Simulation summary

Crystal  Space group  Method  Theoretical ε(lowest unoccupied) − ε(highest occupied) [eV]
Cu2ZnGeTe4  I-42m  HSE06  0.560